DFT results

Au₄ZnGe (Fddd)
functional: optPBE-vdW
average DOS within approximately ±0.4 eV of the Fermi level: 0.364 states/eV per atom